Formula  Space group  Method  Remark  Highest zone-center phonon [cm-1]
SnSi₆C₇  R3m, no. 160  r²SCAN  without LO-TO splitting  959